First-principles data

PBEsol gives a neutral interstitial C atom in RuIrO₄ (space group Cmmm) (pure-element reservoirs, 24-atom supercell) an energy of formation of 3.80 eV.
r2SCAN+D3(BJ)-ATM predicts that a neutral Ag-site vacancy (next to 6 Ag and 6 Cu) in Ag₇Cu₂ (space group R3̄) (36-atom supercell, Cu-rich conditions) has an energy of formation of 1.10 eV.
r2SCAN gives a neutral Hf-site vacancy (next to 6 Hf, 1 Mn and 7 Zn) in Hf₆MnZn₅ (space group Immm) (pure-element reservoirs, 24-atom supercell) an energy of formation of 2.24 eV.
PBEsol+D3 gives a neutral Sb-site vacancy in SbSe (space group C2/m) (36-atom supercell, Sb-rich conditions) (remark: doubtful: it includes the strain energy of another functional's geometry) an energy of formation of 0.94 eV.
MACE-MPA-0 (machine-learned potential) predicts that a neutral Ni vacancy in Fe4Co3Ni (space group R-3m) (32-atom cell, from the pure elements) has an energy of formation of 1.48 eV.
PBEsol predicts that a neutral interstitial C atom in Au₆InSn₃ (space group Cmc2₁) (pure-element reservoirs, 40-atom supercell) has an energy of formation of 3.60 eV.
LDA predicts that a neutral Ni-on-Ag antisite in Ni7Ag2 (space group P-31m) (27-atom cell, Ni-rich) (remark: doubtful: it includes the strain energy of another functional's geometry) has an energy of formation of 0.80 eV.
MS1 gives neutral Ir on the Hf site in HfIr₃B₄ (space group P6₃/m) (pure-element reservoirs, 32-atom supercell) (remark: doubtful: it includes the strain energy of another functional's geometry) an energy of formation of 4.64 eV.
r2SCAN predicts that a neutral Ag-site vacancy in Hf₂AgZn₂ (space group P4/mbm) (pure-element reservoirs, 30-atom supercell) has an energy of formation of 2.22 eV.
r2SCAN gives a neutral Ir-site vacancy (site 2 of 2) in CrIr₃ (space group Pmmn) (32-atom supercell, Cr-rich conditions) an energy of formation of 2.30 eV.
MACE-MPA-0 (machine-learned potential) gives neutral Sn on the Si site (site 5 of 6) in SnSi₆ (space group C2/m) (42-atom supercell, Sn-rich conditions) an energy of formation of 0.39 eV.
rev-vdW-DF2 predicts that a neutral Ti-on-Pd antisite (site 3 of 5) in TiPd14Sn (space group P4/mmm) (32-atom cell, from the pure elements) (remark: doubtful: it includes the strain energy of another functional's geometry) has an energy of formation of -2.48 eV.
PBEsol gives a neutral Ni vacancy (5-fold site) in Ca2Ni3AlSi4 (space group P-4m2) (30-atom cell, from the pure elements) an energy of formation of 1.95 eV.
PBEsol predicts that neutral Sc on the Mo site in ScMo₂Fe₉ (space group R3̄m) (pure-element reservoirs, 36-atom supercell) has an energy of formation of -0.63 eV.
r2SCAN+rVV10 predicts that a neutral Ge-site vacancy (site 1 of 3) in γ-lead tetragermanate (pure-element reservoirs, 28-atom supercell) has an energy of formation of 12.09 eV.
r2SCAN predicts that a neutral vanadium-site vacancy in perovskite ScVO₃ (pure-element reservoirs, 40-atom supercell) has an energy of formation of 3.36 eV.
MACE-MPA-0 (machine-learned potential) predicts that neutral In on the Ba site in BaInP (space group P4/nmm) (pure-element reservoirs, 24-atom supercell) has an energy of formation of 2.37 eV.
SevenNet-l3i5 (machine-learned potential) gives a neutral S-site vacancy (site 2 of 3) in Pb₄S₃Se (space group P2/m) (pure-element reservoirs, 32-atom supercell) (remark: doubtful: it includes the strain energy of another functional's geometry) an energy of formation of 2.04 eV.
r2SCAN predicts that neutral Co on the Hf site in HfCo₄Al₃ (space group P4/mmm) (pure-element reservoirs, 32-atom supercell) (remark: doubtful) has an energy of formation of 1.27 eV.
PBEsol predicts that a neutral Sb-site vacancy in La₅As₄Sb (space group Immm) (pure-element reservoirs, 50-atom supercell) has an energy of formation of 2.20 eV.
PET-OMAD-S (machine-learned potential) gives a neutral Se-site vacancy (next to 1 Cd and 3 Hg) in Cd₅HgS₃Se₃ (space group P3m1) (pure-element reservoirs, 48-atom supercell) an energy of formation of 1.76 eV.
mBEEF predicts that neutral Pd on the Zr site in ZrPdAg (space group P6₃/mmc) (pure-element reservoirs, 36-atom supercell) (remark: doubtful: it includes the strain energy of another functional's geometry) has an energy of formation of 1.33 eV.
r2SCAN+rVV10 gives a neutral Cr-site vacancy (site 2 of 2) in SrCaCr₂O₈ (space group I4̄m2) (pure-element reservoirs, 36-atom supercell) (remark: doubtful: it includes the strain energy of another functional's geometry) an energy of formation of 15.29 eV.
WC predicts that a neutral Si-site vacancy (3-fold site) in YAlSi₂ (space group P3̄m1) (pure-element reservoirs, 32-atom supercell) (remark: doubtful: it includes the strain energy of another functional's geometry) has an energy of formation of 0.13 eV.